Simulation summary

compound	case	method	result
gas-phase reaction Rh(C2H5C5H4)(CO)2 + HCl → RhCl(CO)₂ + C2H5C5H5	EtCpH: 1-ethylcyclopentadiene	ωB97M-V//ωB97X-D3(BJ)	Eckart transmission coefficient for the highest-energy transition state at 100 °C 1; Eckart transmission coefficient for the highest-energy transition state at 200 °C 1; Eckart transmission coefficient for the highest-energy transition state at 300 °C 1; Eckart transmission coefficient for the highest-energy transition state at 400 °C 1
insertion reaction Sn(CH₃)₄ + SiHCl → Sn(SiHClCH₃)(CH₃)₃ in the gas phase	-	ωB97M-V//ωB97X-D3(BJ)	Eckart transmission coefficient for the highest-energy transition state at 100 °C 1.1; Eckart transmission coefficient for the highest-energy transition state at 200 °C 1; Eckart transmission coefficient for the highest-energy transition state at 300 °C 1; Eckart transmission coefficient for the highest-energy transition state at 400 °C 1
gas-phase ligand exchange SiCl(CH3)3 + SiCl(CH3)3 → SiCl2(CH3)2 + Si(CH3)4	-	ωB97M-V//ωB97X-D3(BJ)	Eckart transmission coefficient for the highest-energy transition state at 100 °C 1; Eckart transmission coefficient for the highest-energy transition state at 200 °C 1; Eckart transmission coefficient for the highest-energy transition state at 300 °C 1; Eckart transmission coefficient for the highest-energy transition state at 400 °C 1
vapor-phase abstraction reaction of SiH₂I₂ with bromine atoms producing SiHI₂ and HBr	-	ωB97M-V//ωB97X-D3(BJ)	Eckart transmission coefficient for the highest-energy transition state at 100 °C 1; Eckart transmission coefficient for the highest-energy transition state at 200 °C 1; Eckart transmission coefficient for the highest-energy transition state at 300 °C 1; Eckart transmission coefficient for the highest-energy transition state at 400 °C 1
the gas-phase abstraction Ta(N(CH3)2)5 + H → Ta(CH3NCH2)(N(CH3)2)4 + H2	-	ωB97M-V//ωB97X-D3(BJ)	Eckart transmission coefficient for the highest-energy transition state at 100 °C 1.9; Eckart transmission coefficient for the highest-energy transition state at 200 °C 1.5; Eckart transmission coefficient for the highest-energy transition state at 300 °C 1.3; Eckart transmission coefficient for the highest-energy transition state at 400 °C 1.2
Zn(C₂H₅)₂ + H₂O₂ → Zn(C₂H₅)(OOH) + C₂H₆ (gas-phase protonolysis)	-	ωB97M-V//ωB97X-D3(BJ)	Eckart transmission coefficient for the highest-energy transition state at 100 °C 2.8; Eckart transmission coefficient for the highest-energy transition state at 200 °C 1.8; Eckart transmission coefficient for the highest-energy transition state at 300 °C 1.5; Eckart transmission coefficient for the highest-energy transition state at 400 °C 1.3
the gas-phase ligand exchange Ni(CH2CHCH2)Cp + SiCl(CH3)3 → NiCpCl + Si(CH2CHCH2)(CH3)3	-	ωB97M-V//ωB97X-D3(BJ)	Eckart transmission coefficient κ at 100 °C (highest TS, triplet pathway) 1; Eckart transmission coefficient κ at 200 °C (highest TS, triplet pathway) 1; Eckart transmission coefficient κ at 300 °C (highest TS, triplet pathway) 1; Eckart transmission coefficient κ at 400 °C (highest TS, triplet pathway) 1
gas-phase ligand exchange Ti(CH3)Cl3 + Al(N(CH3)2)3 → Ti(N(CH3)2)Cl3 + Al(N(CH3)2)2(CH3)	-	ωB97M-V//ωB97X-D3(BJ)	Eckart transmission coefficient for the highest-energy transition state at 100 °C 1; Eckart transmission coefficient for the highest-energy transition state at 200 °C 1; Eckart transmission coefficient for the highest-energy transition state at 300 °C 1; Eckart transmission coefficient for the highest-energy transition state at 400 °C 1